Calculated properties

| Compound | Space group | Method | Result |
|---|---|---|---|
| HfTa2 | P63/mmc | r²SCAN | unscreened free-electron (Drude) plasma energy 3.20 eV; smallest principal Drude plasma energy ħω_p 2.86 eV; lowest plasmon excitation energy 20.32 eV; solar energy absorption of an opaque layer 38 %; daylight transmittance of a 10 nm film 16 %; bandwidth of hyperbolic dispersion 0.00 eV |
| TiFe6Ga | P4/mmm | r²SCAN | unscreened free-electron (Drude) plasma energy 3.57 eV; smallest principal Drude plasma energy ħω_p 3.10 eV; lowest plasmon excitation energy 17.46 eV; plasmonic figure of merit −ε′/ε″ at 633 nm 0.14; solar energy absorption of an opaque layer 39 %; daylight transmittance of a 10 nm film 20 % |